Relaxed structures from a DFT study of O2 adsorbed on Ru(0001) precovered with 11.8 O per nm²

They can include metastable forms and reference structures, such as a clean host or a free molecule. Learned potentials proposed many of the starting structures, and made any amorphous part.

A slab (O14Ru64), relaxed in rev-vdW-DF2 with the first 32 atoms held:
78
Lattice="10.8425 0 0 -5.4212 9.3898 0 0 0 22.5" pbc="T T F"
Ru 0 1.565 6
Ru 2.711 1.565 6
Ru 5.421 1.565 6
Ru 8.132 1.565 6
Ru -1.355 3.912 6
Ru 1.355 3.912 6
Ru 4.066 3.912 6
Ru 6.777 3.912 6
Ru -2.711 6.26 6
Ru 0 6.26 6
Ru 2.711 6.26 6
Ru 5.421 6.26 6
Ru -4.066 8.607 6
Ru -1.355 8.607 6
Ru 1.355 8.607 6
Ru 4.066 8.607 6
Ru 1.355 0.783 8.138
Ru 4.066 0.783 8.138
Ru 6.777 0.783 8.138
Ru 9.487 0.783 8.138
Ru 0 3.13 8.138
Ru 2.711 3.13 8.138
Ru 5.421 3.13 8.138
Ru 8.132 3.13 8.138
Ru -1.355 5.477 8.138
Ru 1.355 5.477 8.138
Ru 4.066 5.477 8.138
Ru 6.777 5.477 8.138
Ru -2.711 7.825 8.138
Ru 0 7.825 8.138
Ru 2.711 7.825 8.138
Ru 5.421 7.825 8.138
Ru -0.018 1.562 10.246
Ru 5.434 1.556 10.246
Ru 1.349 3.93 10.246
Ru 4.063 3.936 10.247
Ru -4.088 8.598 10.248
Ru -1.341 8.601 10.246
Ru 2.706 1.568 10.316
Ru 8.124 1.55 10.275
Ru -1.356 3.913 10.264
Ru 6.77 3.912 10.267
Ru -2.713 6.266 10.267
Ru 0.008 6.274 10.275
Ru 2.711 6.251 10.286
Ru 5.401 6.271 10.275
Ru 1.339 8.617 10.286
Ru 4.074 8.611 10.286
Ru 1.383 0.801 12.408
Ru 4.037 0.799 12.405
Ru 0.021 3.118 12.386
Ru 2.708 3.097 12.409
Ru 5.395 3.115 12.386
Ru 8.131 3.222 12.405
Ru -1.436 5.432 12.405
Ru 6.848 5.436 12.411
Ru -2.711 7.855 12.386
Ru 6.768 0.809 12.489
Ru 9.492 0.811 12.487
Ru 1.333 5.459 12.487
Ru 4.085 5.461 12.489
Ru -0.028 7.818 12.489
Ru 2.707 7.827 12.497
Ru 5.445 7.817 12.489
O 0.043 1.611 13.663
O 5.375 1.61 13.665
O 8.13 1.708 13.658
O 1.337 3.852 13.663
O 4.079 3.852 13.663
O -0.125 6.19 13.658
O 2.707 6.244 13.691
O 5.54 6.191 13.665
O -4.007 8.626 13.663
O -1.417 8.624 13.665
O 1.339 8.617 13.695
O 4.078 8.618 13.691
O -2.711 4.694 13.953
O -2.705 4.689 15.247
